Computed values

Q: What does PBEsol give for Ga replacing Cd (Ga_Cd) (site 3 of 3) in ordered Cd0.375Hg0.5Zn0.125S (Pm) (sublattice concentration 1/6)?
A: The energy of substitution is 0.60 eV.

Task: estimate the MACE-MPA-0 (machine-learned potential) result for calcium palladium phosphide (CaPd4P2) (P42/mnm).
Answer: lowest zone-center optical phonon frequency (negative if imaginary) 53.47 1/cm

Task: estimate the HISS+SOC result for the (110) surface of Mg2RhAu (P4/mmm) (6.9 Å film).
Answer: DOS within ~0.2 eV of EF 0.328 states/eV per atom

Task: estimate the PBEsol result for the (010) facet of Ag2Al intermetallic (P21/m) (6.0 Å thick).
Answer: DOS within ~0.2 eV of EF 0.305 states/eV per atom

Task: estimate the HSE06 result for a neutral O interstitial in MgPd14In (P4/mmm) (32-atom cell, from the pure elements) (remark: doubtful: it includes the strain energy of another functional's geometry).
Answer: ΔEf 1.02 eV

Q: What does v2-sregTM give for a neutral S vacancy (site 3 of 3) in Hf4S3Se3Te2 (P1) (24-atom cell)?
A: The DOS within ~0.4 eV of EF is 0.335 states/eV per atom.

Q: What does PET-OMat-S (machine-learned potential) give for neutral interstitial Y (Y_i) in Chevrel-phase YMo6Se8 (30 atoms per supercell, pure elements as reference)?
A: The ΔEf is -0.50 eV.

Task: estimate the PBEsol result for scandium manganese silicide (ScMnSi) (P4/nmm).
Answer: total magnetic moment per atom 0.66 μ_B/atom

Q: What does PBEsol give for the (110) facet of Zr2NbAg intermetallic (P4/mmm) (9.6 Å thick)?
A: The specific surface energy is 1.80 J m-2.

Task: estimate the LDA result for Se replacing P (Se_P) (3-fold site) in cesium cadmium indium phosphide (CsCdInP2) (C2/m) (sublattice concentration 1/12) (remark: doubtful: it includes the strain energy of another functional's geometry).
Answer: energy of substitution -0.73 eV

Q: What does PBEsol give for neutral antisite Mn on the La sublattice (Mn_La) in lanthanum manganese iridium silicide (La2MnIr3Si4) (P-4m2) (supercell size: 30 atoms)?
A: The DOS within ~0.4 eV of EF is 0.664 states/eV per atom, the spin polarization near the Fermi level is -18.30 %, the net spin magnetic moment per cell is 9.67 μB and the largest atomic spin magnetic moment is 3.737 μB.

Task: estimate the PBEsol result for the (10-11) surface of Ni2AuSn2Sb2 (R-3m) (3.7 Å film) (remark: doubtful).
Answer: workfunction 4.49 eV